{"formula": "amorphous InGaZnO4", "case": "O atom (bonded to 2 Ga and 1 Zn; 1.89 Å from the defect) at interstitial H (charge +1; as a hydroxyl; nearest metals Zn at 2.4 Å, Zn at 2.5 Å, Zn at 2.5 Å, In at 2.7 Å and Ga at 2.9 Å)", "xc": "LAK on r²SCAN geometries", "remark": "such values missed their lab check; a learned potential made the glass", "electric quadrupole coupling constant C_Q of the O-17 nucleus [MHz]": 3.34}
{"formula": "amorphous InGaO_x (In/Ga = 2/1)", "case": "O atom (bonded to 3 In and 1 Ga at 1.83 to 2.49 Å), melt-quench model no. 1, without defects", "xc": "LAK on r²SCAN geometries", "remark": "such values missed their lab check; a learned potential made the glass", "electric quadrupole coupling constant C_Q of the O-17 nucleus [MHz]": 3.73}
{"formula": "amorphous phase of In-Ga-Zn-O with 1:1:2 cation stoichiometry", "case": "O atom (bonded to 1 In, 1 Ga and 1 Zn at 1.88 to 2.13 Å), melt-quench model no. 1, without defects", "xc": "r²SCAN", "remark": "such values missed their lab check; a learned potential made the glass; the sign means little, as η is near 1", "electric quadrupole coupling constant C_Q of the O-17 nucleus [MHz]": -2.54, "quadrupole asymmetry parameter η": 0.99}
{"formula": "amorphous In-Ga-Zn oxide (In:Ga:Zn = 2:1:1)", "case": "O atom (bonded to 2 In and 1 Ga; 3.91 Å from the defect) at interstitial H (charge -1; as a hydroxyl; nearest metals In at 2.6 Å, In at 2.6 Å, Ga at 2.6 Å, In at 3.0 Å and In at 3.1 Å)", "xc": "HSE06 on r²SCAN geometries", "remark": "such values missed their lab check; a learned potential made the glass; it may ionize in a larger cell; metals trap two of the electrons, and in HSE06 such forms are almost never as stable as charge +1; includes a lasting rearrangement of the glass", "electric quadrupole coupling constant C_Q of the O-17 nucleus [MHz]": 5.08}
{"formula": "amorphous phase of In-Ga-Zn-O with 3:1:2 cation stoichiometry", "case": "O atom (bonded to 2 In and 1 Zn at 1.91 to 2.11 Å), melt-quench model no. 5, without defects", "xc": "HSE06 on r²SCAN geometries", "remark": "such values missed their lab check; a learned potential made the glass", "electric quadrupole coupling constant C_Q of the O-17 nucleus [MHz]": 5.81}
{"formula": "amorphous phase of In-Ga-Zn-O with 1:1:4 cation stoichiometry", "case": "O atom (bonded to 3 In; to 3 In and 1 Zn without the defect; 2.95 Å from the defect) at interstitial H (charge +1; as a hydroxyl; nearest metals In at 2.5 Å, Zn at 2.5 Å, Zn at 2.5 Å, Zn at 2.7 Å and In at 2.8 Å)", "xc": "LAK on r²SCAN geometries", "remark": "such values missed their lab check; a learned potential made the glass; includes a lasting rearrangement of the glass", "electric quadrupole coupling constant C_Q of the O-17 nucleus [MHz]": 3.76}
{"formula": "amorphous InGaO_x (In/Ga = 1/1)", "case": "O atom (bonded to 1 In and 2 Ga at 1.82 to 2.12 Å), melt-quench model no. 4, without defects", "xc": "LAK on r²SCAN geometries", "remark": "such values missed their lab check; a learned potential made the glass", "electric quadrupole coupling constant C_Q of the O-17 nucleus [MHz]": 4.63}
{"formula": "amorphous phase of In-Ga-Zn-O with 2:1:2 cation stoichiometry", "case": "O atom (bonded to 1 In, 1 Ga and 1 Zn; 2.82 Å from the defect) at an O vacancy holding one H (charge -1; as H on metal; the missing O was bonded to 3 In; nearest metals In at 2.1 Å, In at 2.1 Å, In at 2.2 Å, Ga at 3.3 Å and In at 3.3 Å)", "xc": "HSE06 on r²SCAN geometries", "remark": "such values missed their lab check; a learned potential made the glass; metals trap two of the electrons, and in HSE06 such forms are almost never as stable as charge +1", "electric quadrupole coupling constant C_Q of the O-17 nucleus [MHz]": 3.12}
{"formula": "a-Ga2O3", "case": "O atom (bonded to 3 Ga at 1.87 to 1.95 Å), melt-quench model no. 2, without defects", "xc": "LAK on r²SCAN geometries", "remark": "such values missed their lab check; a learned potential made the glass", "electric quadrupole coupling constant C_Q of the O-17 nucleus [MHz]": 5.23}
{"formula": "amorphous phase of In-Ga-Zn-O with 1:3:2 cation stoichiometry", "case": "O atom (bonded to 2 Ga and 1 Zn; 2.59 Å from the defect) at an O vacancy (charge +2; the missing O was bonded to 3 Ga; nearest metals Ga at 1.7 Å, Ga at 1.9 Å, Zn at 3.1 Å, Zn at 3.3 Å and Ga at 3.4 Å)", "xc": "HSE06 on r²SCAN geometries", "remark": "such values missed their lab check; a learned potential made the glass; includes a lasting rearrangement of the glass", "electric quadrupole coupling constant C_Q of the O-17 nucleus [MHz]": 5.96}
{"formula": "amorphous In-Ga-Zn oxide (In:Ga:Zn = 3:1:1)", "case": "O atom (bonded to 1 Ga and 2 Zn; 3.68 Å from the defect) at interstitial H (charge -1; as H on metal; nearest metals Ga at 1.7 Å, In at 1.8 Å, Zn at 2.7 Å, In at 3.2 Å and In at 3.3 Å)", "xc": "HSE06 on r²SCAN geometries", "remark": "such values missed their lab check; a learned potential made the glass; usually not the lowest form at this charge; the sign means little, as η is near 1", "electric quadrupole coupling constant C_Q of the O-17 nucleus [MHz]": 4.97}
{"formula": "amorphous phase of In-Ga-Zn-O with 1:2:1 cation stoichiometry", "case": "O atom (bonded to 1 In and 2 Ga; 2.87 Å from the defect) at an O vacancy holding one H (charge -1; as H on metal; the missing O was bonded to 1 In and 2 Ga; nearest metals In at 1.6 Å, Ga at 1.7 Å, Ga at 2.0 Å, Zn at 3.4 Å and In at 3.8 Å)", "xc": "r²SCAN", "remark": "such values missed their lab check; a learned potential made the glass; metals trap two of the electrons, and in HSE06 such forms are almost never as stable as charge +1", "electric quadrupole coupling constant C_Q of the O-17 nucleus [MHz]": 5.50, "quadrupole asymmetry parameter η": 0.29}
{"formula": "a-In2O3", "case": "O atom (bonded to 4 In; 3.58 Å from the defect) at interstitial H (charge -1; as a hydroxyl; nearest metals In at 2.7 Å, In at 2.9 Å, In at 2.9 Å, In at 3.0 Å and In at 3.2 Å)", "xc": "HSE06 on r²SCAN geometries", "remark": "such values missed their lab check; a learned potential made the glass; the structure isn't a minimum in HSE06; it may ionize in a larger cell; metals trap two of the electrons, and in HSE06 such forms are almost never as stable as charge +1; includes a lasting rearrangement of the glass", "electric quadrupole coupling constant C_Q of the O-17 nucleus [MHz]": 2.99}
{"formula": "amorphous GaZnO_x (Ga/Zn = 5/1)", "case": "O atom (bonded to 3 Ga at 1.79 to 2.22 Å), melt-quench model no. 1, without defects", "xc": "HSE06 on r²SCAN geometries", "remark": "such values missed their lab check; a learned potential made the glass", "electric quadrupole coupling constant C_Q of the O-17 nucleus [MHz]": -5.67}
{"formula": "amorphous phase of In-Ga-Zn-O with 4:2:3 cation stoichiometry", "case": "O atom (bonded to 1 In, 1 Ga and 2 Zn at 1.92 to 2.10 Å), melt-quench model no. 5, without defects", "xc": "r²SCAN", "remark": "such values missed their lab check; a learned potential made the glass; the sign means little, as η is near 1", "electric quadrupole coupling constant C_Q of the O-17 nucleus [MHz]": 1.45, "quadrupole asymmetry parameter η": 0.94}
{"formula": "amorphous InZnO_x (In/Zn = 1/2)", "case": "O atom (bonded to 1 In and 2 Zn; to 2 In and 2 Zn without the defect; 2.76 Å from the defect) at an O vacancy (charge +2; the missing O was bonded to 3 In and 2 Zn; nearest metals Zn at 2.2 Å, In at 2.4 Å, In at 2.4 Å, Zn at 2.4 Å and In at 2.6 Å)", "xc": "HSE06 on r²SCAN geometries", "remark": "such values missed their lab check; a learned potential made the glass", "electric quadrupole coupling constant C_Q of the O-17 nucleus [MHz]": -2.82}
{"formula": "amorphous GaZnO_x (Ga/Zn = 1/1)", "case": "O atom (bonded to 2 Ga and 1 Zn at 1.82 to 1.96 Å), melt-quench model no. 2, without defects", "xc": "r²SCAN with semicore states", "remark": "such values missed their lab check; a learned potential made the glass", "electric quadrupole coupling constant C_Q of the O-17 nucleus [MHz]": 5.02}
{"formula": "amorphous In-Ga-Zn oxide (In:Ga:Zn = 2:2:1)", "case": "O atom (bonded to 2 In and 1 Ga at 1.83 to 2.16 Å), defect-free, quenched sample 1", "xc": "r²SCAN with semicore states", "remark": "such values missed their lab check; a learned potential made the glass", "electric quadrupole coupling constant C_Q of the O-17 nucleus [MHz]": 4.69}
{"formula": "amorphous In-Zn oxide (In:Zn = 1:1)", "case": "O atom (bonded to 1 In and 3 Zn; 3.55 Å from the defect) at interstitial H (charge -1; as a hydroxyl; nearest metals Zn at 2.4 Å, Zn at 2.4 Å, Zn at 2.5 Å, In at 2.7 Å and In at 3.0 Å)", "xc": "r²SCAN", "remark": "such values missed their lab check; a learned potential made the glass; it may ionize in a larger cell; metals trap two of the electrons, and in HSE06 such forms are almost never as stable as charge +1", "electric quadrupole coupling constant C_Q of the O-17 nucleus [MHz]": -1.70, "quadrupole asymmetry parameter η": 0.89}
{"formula": "amorphous In-Ga-Zn oxide (In:Ga:Zn = 2:1:3)", "case": "O atom (bonded to 2 In, 1 Ga and 1 Zn; 3.83 Å from the defect) at an O vacancy holding one H (charge +1; as H on metal; the missing O was bonded to 1 In and 2 Zn; nearest metals Zn at 2.0 Å, Zn at 2.2 Å, In at 2.5 Å, Zn at 3.0 Å and In at 3.1 Å)", "xc": "LAK on r²SCAN geometries", "remark": "such values missed their lab check; a learned potential made the glass; the sign means little, as η is near 1", "electric quadrupole coupling constant C_Q of the O-17 nucleus [MHz]": 3.03}
{"formula": "amorphous phase of In-Ga-Zn-O with 5:1:3 cation stoichiometry", "case": "O atom (bonded to 2 In and 1 Zn; to 2 In and 2 Zn without the defect; 2.71 Å from the defect) at an O vacancy (charge +2; the missing O was bonded to 1 Ga and 2 Zn; nearest metals Zn at 2.4 Å, Ga at 2.5 Å, Zn at 2.7 Å, Zn at 3.0 Å and Zn at 3.4 Å)", "xc": "r²SCAN", "remark": "such values missed their lab check; a learned potential made the glass; includes a lasting rearrangement of the glass", "electric quadrupole coupling constant C_Q of the O-17 nucleus [MHz]": 4.86, "quadrupole asymmetry parameter η": 0.87}